Crystal; Case; Method; Remark; E_th (thermochemical, 0 K) [eV]
gas-phase ion-pair formation e⁻ + PH(iPr) → PH⁻ + iPr⁺ + e⁻; -; B2GP-PLYP-D3(BJ)//ωB97X-D3(BJ); not checked against measurements; 9.03
gas-phase dissociative electron attachment e⁻ + GaHMeCl → GaHCl + CH3⁻; -; ωB97M-V//ωB97X-D3(BJ); not checked against measurements; 3.15
gas-phase dissociative ionization e⁻ + Mo(MeCp)(NO) → Mo(MeCp)⁺ + NO + 2 e⁻; -; r²SCAN-D4//ωB97X-D3(BJ); "not checked against measurements; a ground state's spin is unsure"; 9.55
gas-phase dissociative electron attachment e⁻ + InMe(CF3) → InMe + CF3⁻; -; B2GP-PLYP-D3(BJ)//ωB97X-D3(BJ); not checked against measurements; -0.56
AsBr2⁺ formation from gas-phase AsClBr2 (e⁻ + AsClBr2 → AsBr2⁺ + Cl + 2e⁻); -; r²SCAN-D4//ωB97X-D3(BJ); not checked against measurements; 11.51
gas-phase dissociative electron attachment e⁻ + RhMe(CO) → Rh(CO) + CH3⁻; -; B2GP-PLYP-D3(BJ)//ωB97X-D3(BJ); not checked against measurements; 2.39
dissociative electron ionisation of an isolated CH2FCHF molecule into CH2F⁺, neutral CHF and 2 outgoing electrons; parent molecule: 1,2-difluoroethyl radical; PBE0-D3(BJ)//ωB97X-D3(BJ); not checked against measurements; 13.17
the gas-phase dissociative ionization e⁻ + SnCl2(NCMe) → SnCl(NCMe)⁺ + Cl + 2 e⁻; NCMe: acetonitrile; B2GP-PLYP-D3(BJ)//ωB97X-D3(BJ); not checked against measurements; 9.90
gas-phase dissociative electron attachment e⁻ + Zr(NMe2)2 → Zr(NMe2) + NMe2⁻; -; ωB97M-V//ωB97X-D3(BJ); "not checked against measurements; a ground state's spin is unsure; spin-contaminated"; 3.29
gas-phase dissociative electron attachment e⁻ + Pt(MeCp)Me → Pt(MeCp) + CH3⁻; -; PBE0-D3(BJ)//ωB97X-D3(BJ); "not checked against measurements; a ground state's spin is unsure"; 2.82
the gas-phase dissociative electron attachment e⁻ + MoO2Cl(OH) → MoO2Cl⁻ + OH; -; B2GP-PLYP-D3(BJ)//ωB97X-D3(BJ); "not checked against measurements; a ground state's spin is unsure"; 2.40
F⁻ production by DEA to gas-phase TaF3 with TaF2 as the neutral fragment; -; CCSD(T)//ωB97X-D3(BJ); "not checked against measurements; a ground state's spin is unsure"; 3.25
gas-phase dissociative ionization e⁻ + SiF4(NHMe2) → SiF4 + HNMe2⁺ + 2 e⁻; -; r²SCAN-D4//ωB97X-D3(BJ); not checked against measurements; 8.51
dissociative electron attachment to gas-phase Ru(N2) giving Ru⁻ + N2; -; CCSD(T)//ωB97X-D3(BJ); "not checked against measurements; an atom's spin-orbit lowering may be too small"; -0.57
ion-pair production in the gas phase (e + [LiI]2 → LiI⁺ + LiI⁻ + e); -; CCSD(T)//ωB97X-D3(BJ); not checked against measurements; 9.32
gas-phase dissociative ionization e⁻ + AlH(iBu) → AlH⁺ + iBu + 2 e⁻; -; CCSD(T)//ωB97X-D3(BJ); not checked against measurements; 10.05
gas-phase dissociative ionization e⁻ + GeF4(OMe2) → GeF3(OMe2) + F⁺ + 2 e⁻; -; ωB97M-V//ωB97X-D3(BJ); not checked against measurements; 22.62
dissociative electron ionisation of an isolated TiF3(OH) molecule into TiF3⁺, neutral OH and 2 outgoing electrons; -; CCSD(T)//ωB97X-D3(BJ); not checked against measurements; 14.06
gas-phase dissociative ionization e⁻ + PH2(OtBu) → PH(OtBu)⁺ + H + 2 e⁻; -; ωB97M-V//ωB97X-D3(BJ); not checked against measurements; 10.53
gas-phase dissociative ionization e⁻ + Ge(OH)(acac) → Ge(OH) + acac⁺ (rearranged) + 2 e⁻; acac: acetylacetonato; ωB97M-V//ωB97X-D3(BJ); not checked against measurements; 12.34
the gas-phase dissociative ionization e⁻ + ZrEt4 → ZrEt3 + C2H5⁺ + 2 e⁻; -; ωB97M-V//ωB97X-D3(BJ); not checked against measurements; 10.99
gas-phase dissociative ionization e⁻ + GaMe3(C2H4) → GaMe2(C2H4)⁺ + CH3 + 2 e⁻; -; B2GP-PLYP-D3(BJ)//ωB97X-D3(BJ); not checked against measurements; 8.54
the gas-phase dissociative electron attachment e⁻ + GaH2(NH2) → GaH2 + NH2⁻; -; B2GP-PLYP-D3(BJ)//ωB97X-D3(BJ); not checked against measurements; 3.35
the gas-phase ion-pair formation e⁻ + WClBr → WCl⁺ + Br⁻ + e⁻; -; B2GP-PLYP-D3(BJ)//ωB97X-D3(BJ); "not checked against measurements; a ground state's spin is unsure"; 8.62
gas-phase dissociative ionization e⁻ + Ta(NEt2) → Ta⁺ + NEt2 + 2 e⁻; -; B2GP-PLYP-D3(BJ)//ωB97X-D3(BJ); "not checked against measurements; spin-contaminated; an atom's spin-orbit lowering may be too small"; 11.21
the gas-phase ion-pair formation e⁻ + GaH(OH2) → GaH⁻ + H2O⁺ + e⁻; -; ωB97M-V//ωB97X-D3(BJ); not checked against measurements; 12.68
gas-phase dissociative electron attachment e⁻ + InCl2(dmae) → InCl(dmae)⁻ + Cl; dmae: 2-dimethylaminoethoxo; B2GP-PLYP-D3(BJ)//ωB97X-D3(BJ); not checked against measurements; 1.63
the gas-phase dissociative ionization e⁻ + MoO2Cl(NH2) → MoO2(NH2)⁺ + Cl + 2 e⁻; -; B2GP-PLYP-D3(BJ)//ωB97X-D3(BJ); not checked against measurements; 12.68
gas-phase ion-pair formation e⁻ + GeMe(NH2) → GeMe⁺ + NH2⁻ + e⁻; -; PBE0-D3(BJ)//ωB97X-D3(BJ); not checked against measurements; 10.16
gas-phase dissociative ionization e⁻ + tBuNH2 → NHtBu⁺ (rearranged) + H + 2 e⁻; parent molecule: tert-butylamine; CCSD(T)//ωB97X-D3(BJ); -; 9.30
the gas-phase dissociative electron attachment e⁻ + Zn(allyl)Cl → Zn(allyl)⁻ + Cl; -; PBE0-D3(BJ)//ωB97X-D3(BJ); not checked against measurements; 3.33
ScH2⁻ formation through loss of neutral OH in DEA to gaseous ScH2(OH); -; PBE0-D3(BJ)//ωB97X-D3(BJ); not checked against measurements; 4.66